DFT-r2SCAN gives Cd₂PI (Pna2₁) a magnetic moment per atom of 0.00 μ_B/atom.
DFT-r2SCAN predicts that Y2Mo4O15 (P21/c) has an incompressibility of 47 GPa.
GLLB-SC predicts that RhSnSbO₆ (P4₂nm) has a computed ΔEg (smallest vertical gap minus band gap, GLLB-SC) of 0.00 eV.
r2SCAN+rVV10 predicts that LiMgTaO₃ (Imm2) has an optical transmission window width above the lowest-energy plasmon of 2.93 eV, a photon-energy span of the hyperbolic band of 3.02 eV, a C* of 15, a color coordinate L* of 83, an a* (+ red, − green) of -5 and a CIE 1976 colour parameter b* of 14.
DFT-r2SCAN gives MnCoGa2 (Pnma) an incompressibility of 116 GPa.
DFT-HSE06 gives Cu₂AlGe₂Si₂BAs₈ (P-4) an E_f of -0.09 eV/atom.
DFT-r2SCAN gives LaY₂Si₆N₁₁ (P4bm) an E_f of -1.51 eV/atom.
phonons alone in PBEsol, at 300 K gives WC-type VN (P-6m2) an electronic mean free path ℓ at T = 300 K of 31.4 nm.
DFT-r2SCAN predicts that MgAl2S4 (Imma) has an E_f of -1.36 eV/atom.
a thermal average over PBEsol's bands (fitted to HSE06's) gives scrutinyite-type SnO₂ (carriers: electrons) an electron conductivity effective mass (HSE06) of 0.225 m_e.
G₀W₀@r2SCAN (with r2SCAN's spin-orbit coupling added) gives wurtzite BeTe (P6₃mc) a computed direct bandgap Eg,dir (G0W0 with SOC) of 3.77 eV and a computed difference between the direct and fundamental band gaps (G0W0+SOC) of 0.66 eV.
r2SCAN+rVV10 gives InTe₃ (Im-3m) an E_f of -0.14 eV/atom.